First-principles data

[HSE06] Zn2InPN4 in I-4: formation energy = -0.32 eV/atom
[r2SCAN] LiTi7Al24 in P4/mmm: formation energy = -0.38 eV/atom
[r2SCAN] CuIn2PSe2 in I-4m2: formation energy = -0.50 eV/atom
[r²SCAN+rVV10] Mg4Se3S in R3m: formation energy = -1.49 eV/atom
[r2SCAN] Li12Pa3IrSe16 in P1: formation energy = -1.32 eV/atom
[r2SCAN] Zn2SnSe4 in I-4: formation energy = -0.65 eV/atom
[r²SCAN+rVV10] LiH5C3O4 in P21/c: formation energy = -0.96 eV/atom
[r2SCAN] Nd3FeO6 in Cmc21: formation energy = -3.20 eV/atom
[r2SCAN] Sc2CrF9 in P-3m1: formation energy = -3.87 eV/atom
[r²SCAN+rVV10] AlGeSe3 in R-3: formation energy = -0.63 eV/atom
[r2SCAN] Gd3Co4Ge4 in Immm: formation energy = -0.53 eV/atom
[r2SCAN] Pd5TlAs in P4/mmm: formation energy = -0.38 eV/atom